Computed values

| Formula | Symmetry | Case | Functional | Remark | Result |
|---|---|---|---|---|---|
| trigonal ordered In2.5Al0.5NAs2 | P3m1 | neutral hydrogen in an interstitial position (H_{i}), 36-atom supercell | r²SCAN | - | near-Fermi-level density of states (DOS, window half-width ≈ 0.4 eV) 0.102 states/eV per atom |
| (010) orthorhombic CuZn3Ga surface | Cmcm | 17.2 Å thick | HSE06 | - | work function φ 3.98 eV |
| triclinic Fe2Co3Pt3Ni4 | P-1 | - | GGA-PBEsol | - | near-Fermi-level density of states (DOS, window half-width ≈ 0.4 eV) 1.094 states/eV per atom; spin polarization near the Fermi level -50.51 %; maximum local spin moment 2.800 μB; mixing energy relative to FePt3Ni2 and FeCo3Ni2 in the P-1 structure -3.070 meV/atom |
| tetragonal HfZr3NbN5 | I4mm | neutral missing hafnium atom (VHf), 50-atom supercell | r²SCAN | doubtful: the cells may differ in a second way, such as a distortion that only some of them made, so their differences needn't come from the stated change | near-Fermi-level density of states (DOS, window half-width ≈ 0.4 eV) 0.317 states/eV per atom |
| RbKZnGe | Amm2 | - | HSE06 | - | reciprocal of the direction-averaged inverse hole effective mass 1.005 m0 |
| tetragonal Mg4Ag5Bi | P4/mmm | bismuth-site antimony (SbBi), 1 in every 4 substituted | HSE06 | doubtful | near-Fermi-level density of states (DOS, window half-width ≈ 0.4 eV) 0.224 states/eV per atom |
| tetragonal Au4In5Sn3 | I-42m | - | HSE06 | - | ΔH_f -0.21 eV per atom |
| L10 NiPt | P4/mmm | V substituting for Ni, 1 in 16 | r2SCAN+rVV10 | doubtful | near-Fermi-level density of states (DOS, window half-width ≈ 0.4 eV) 1.012 states/eV per atom; spin polarization near the Fermi level -57.77 %; M_tot per cell 17.4 μB; maximum local spin moment 1.051 μB |
| rhombohedral Pd2Te3 | R-3c | tellurium-site sulfur (STe), 1 in every 18 substituted | GGA-PBEsol | - | substitution energy E_sub 0.33 eV |
| Mg2LaAg | F-43m | Zn substituting for Mg (next to 4 Ag and 4 Mg), 1 in 16 | r²SCAN | - | substitution energy E_sub 0.32 eV |
| (100) orthorhombic YNiGe2 surface | Cmcm | 10.1 Å thick | HSE03 | - | calculated bandgap energy 0.00 eV |
| tetragonal WRh2Cu | I4/mmm | - | WC | doubtful: it includes the strain energy of another functional's geometry | ΔH_f -0.14 eV per atom |
| orthorhombic Ti3Pt2PdZnIn2 | Amm2 | neutral antisite zinc on the titanium sublattice (ZnTi) (site 2 of 2), 27-atom host supercell, chemical potentials taken from the elemental phases | PET-OMat-S (machine-learned potential) | doubtful: it relaxed to a cell whose proportions differ from the given one's by over 8% | E_f 0.78 eV |
| tetragonal MgZrGa2 | P4/mmm | gallium-site silicon (SiGa), 1 in every 16 substituted | r²SCAN | - | near-Fermi-level density of states (DOS, window half-width ≈ 0.4 eV) 0.317 states/eV per atom |
| monoclinic Ca5As4P4 | C2/m | - | GGA-PBEsol | - | min. optical phonon freq. at Γ (imag. as negative) 72.14 1/cm |
| (010) monoclinic Ta3WMo surface | C2/m | 9.1 Å thick | GGA-PBEsol | - | near-Fermi-level density of states (DOS, window half-width ≈ 0.2 eV) 0.821 states/eV per atom |
| CaPdBi | - | (110) film, about 7 Å thick | HSE12 | - | work function φ 3.62 eV |
| Mg2Er Laves phase | - | - | HSE06 | - | net magnetization 1.14 μ_B/atom |
| LiO3 | Imm2 | (100) surface, 5.4 Å film | LDA | - | IP 6.00 eV |
| monoclinic ordered BeCl1.5I0.5 | Cm | - | HSE06+D3 | - | lattice parameter along the a axis 12.07 Å; unit-cell parameter b 5.371 Å; lattice constant c 5.738 Å |
| hexagonal TaCo6Al | P-6m2 | neutral antisite aluminum on the cobalt sublattice (AlCo) (site 2 of 2), 24-atom host supercell, chemical potentials taken from the elemental phases | PET-OMat-S (machine-learned potential) | - | E_f -0.59 eV |
| (001) λ-manganese(IV) oxide surface | - | 4.0 Å thick | vdW-DF2 | not the ground state | maximum local spin moment 2.624 μB |
| Ba2CoN2 | - | (001)-oriented film, ca. 13 Å thick, in the ordered crystal's own setting | r²SCAN | - | net magnetization 0.59 μ_B/atom |
| Bi3Sb2Te2 | C2/m | (100) surface, 14.4 Å film | r²SCAN | - | near-Fermi-level density of states (DOS, window half-width ≈ 0.2 eV) 0.300 states/eV per atom |
| monoclinic CdSn5Te6 | C2/m | neutral missing tin atom (VSn) (site 2 of 3), 36-atom host supercell, chemical potentials taken from the elemental phases | GGA-PBEsol | - | E_f 0.93 eV |
| Mg3Ga2Al | - | (010)-oriented film, ~7 Å thick ({001} of the parent tetragonal lattice), outermost Mg replaced by Ag | GGA-PBEsol | doubtful | work function φ 4.38 eV |
| monoclinic Zr3S2Se4 | C2/m | two-dimensional crystal, 1L nanosheet | r2SCAN+D3(BJ) | - | cleavage energy E_cl 0.34 J m-2 |
| hexagonal niobium(IV) selenide | P6_3/mmc | niobium-site manganese (MnNb) (site 2 of 2), 1 in every 12 substituted | vdW-DF-C09 | doubtful: it includes the strain energy of another functional's geometry | substitution energy E_sub 1.52 eV |
| trigonal InGa5S6 | P3m1 | indium-site tin (SnIn), 1 in every 4 substituted | MACE-MPA-0+D3(BJ) (machine-learned potential) | - | substitution energy E_sub 0.27 eV |
| PbCd4Te5 | Imm2 | (100) surface, 4.6 Å film | HSE06 | - | electron affinity χ 3.18 eV |
| (100) tetragonal CaIrGa3 surface | I4mm | 4.2 Å thick | r²SCAN | - | E_surf 1.02 J m-2 |
| tetragonal Ga4SnSb2Te | I-42m | tellurium-site iodine (ITe), 1 in every 4 substituted | SG4 | doubtful: it includes the strain energy of another functional's geometry | substitution energy E_sub 0.72 eV |